First-principles data

evGW0@r2SCAN gives Mg1 Pb1 Sn1 Te3 (P3m1) a computed energy band gap of 0.42 eV.
hybrid DFT (HSE06) gives thortveitite-type Sc₂Ge₂O₇ (C2/m) (at 12 GPa) (remark: doubtful: two programs disagree under PBEsol) a computed energy band gap of 6.71 eV.
hybrid DFT (HSE06) predicts that Ga5 Mg1 Pt4 (Cm) (+1% [001] uniaxial strain) has a computed energy band gap of 0.00 eV.
r2SCAN+D4 gives C5H8NO3PTe (P21/c) a computed energy band gap of 1.93 eV.
hybrid DFT (HSE06) predicts that As2 K4 Li1 Rb1 (R3̄m) has a computed energy band gap of 1.04 eV.
SOGGA predicts that Cs1 Mo1 O6 S1 (P312) has a computed energy band gap of 0.00 eV.
TM predicts that HfSn2PtS8 (P3m1) (+3.6% biaxial strain in the (0001) plane) has a computed energy band gap of 0.72 eV.
hybrid DFT (HSE06) gives Cs4 O4 Ru1 (C2/m) a computed energy band gap of 1.90 eV.
DFT (LDA) gives Ag4 Br1 Cl2 I1 (Aem2) a computed energy band gap of 1.06 eV.
rVV10 gives S8 Sn1 V1 W2 (Imm2) (under biaxial strain of -2.25% in the (010) plane) a computed energy band gap of 0.00 eV.
hybrid DFT (HSE06) predicts that Ag1 As1 Li2 S3 Se1 (Cm) has a computed energy band gap of 2.45 eV.
hybrid DFT (HSE06) predicts that Cu1 Mg1 S1 Te1 (P4/mmm) has a computed energy band gap of 0.00 eV.
Measurements on unstrained UAl2 (Fd-3m) find a band gap of 0 eV (a metal, no gap). r2SCAN+SOC gives cubic Laves phase UAl₂ (+0.8% [001] uniaxial strain) a computed energy band gap of 0.00 eV.
revM06 predicts that Na3Eu3Sb2Bi (P-62m) has a computed energy band gap of 2.20 eV.
sX-LDA gives C₁₆H₃₀Si₂ (P1̄) (at 1.5 GPa) a computed energy band gap of 4.27 eV.
DFT (r2SCAN) gives Ba2CuAg3O4 (C2/m) (+1.2% biaxial strain in the (001) plane) a computed energy band gap of 1.93 eV.
hybrid DFT (HSE06) predicts that Ga1 In3 N3 Sb1 (P3m1) (+0.5% [0001] uniaxial strain) has a computed energy band gap of 0.00 eV.
hybrid DFT (HSE06) predicts that Au1 Pd2 Pt1 (P4/mmm) (under biaxial strain of +3% in the (001) plane) has a computed energy band gap of 0.00 eV.
r2SCAN+D3(BJ) gives C2H6N4Se2 (P21/c) a computed energy band gap of 1.52 eV.
HISS gives Au1 Pd2 V1 (Cmcm) (remark: not the ground state) a computed energy band gap of 0.00 eV.
AK13 predicts that TlZnI3 (C2/m) has a computed energy band gap of 3.82 eV.
hybrid DFT (HSE06) gives BaMoPO6 (P-31c) (on the lattice of BaMoAsO6) a computed energy band gap of 2.37 eV.
mBJ predicts that SrAu2SnSe4 (I222) has a computed energy band gap of 1.21 eV.
hybrid DFT (HSE06) predicts that In3 Ir4 Pb3 (P2/m) has a computed energy band gap of 0.00 eV.